Crystal, Space group, Theory, Fröhlich coupling α of the more strongly coupled carrier
Sr2CaMoO6, "P21/c, monoclinic", "r2SCAN's bands and phonons, by Fröhlich's formula", 10.4